Computed values

crystal  space group  functional  remark  formation energy from the elements [eV/atom]  measured
C₂Hf₃ScTe₂  P3m1  mBEEF  -  -0.93  -
MgSe₃TeZn₃  P3m1  LDA  doubtful: it includes the strain energy of another functional's geometry  -0.70  -
BaTaIrO6  P312  PBEsol  doubtful  -2.13  -
Cl₅La₂NNa₂  I4/mmm  r2SCAN+D3(BJ)  -  -1.99  -
Cd₃S₂Te  P6₃mc  r2SCAN  -  -0.67  -
Mg₆SeTe₅  C2/m  MACE-MPA-0 (machine-learned potential)  -  -0.88  -
SeZn  P6₃/mmc  LDA  doubtful: it includes the strain energy of another functional's geometry  -0.37  SeZn (α, F-43m): formation enthalpy = -164.5 kJ/mol, or -0.8525 eV/atom (298.15 K, vapour pressure)
GaInO₃  C2/c  PBEsol  -  -1.82  -
Au3Cu  P63/mmc  LAK  doubtful: it includes the strain energy of another functional's geometry  0.04  Au3Cu (phase not stated): formation enthalpy = -16.1 kJ/mol, or -0.0417 eV/atom (298 K)
CsOS₂V₂  P4/mmm  r2SCAN+D3(BJ)-ATM  -  -1.83  -
As₃MnPd₄Y₂  P-4m2  SevenNet-l3i5 (machine-learned potential)  -  -0.81  -
TaAgGa2  P4/mmm  PBEsol  -  -0.10  -
GaIn₂P₃  Immm  MS-PBEl  doubtful: it includes the strain energy of another functional's geometry  0.09  -
AgNiSn₆  P-3  r2SCAN  -  0.13  -
O₁₀RhSi₄  P4/ncc  r2SCAN+D3(BJ)  -  -2.40  -
Ag₂AsCs₄P  Amm2  vdW-DF-cx  doubtful: it includes the strain energy of another functional's geometry  -0.38  -